LaAu (space group #63), at 2 GPa by PBE => electronic density of states near the Fermi level (within about 0.2 eV) 0.707 states/eV per atom, average electron speed at the Fermi level 4.458 10⁵ m/s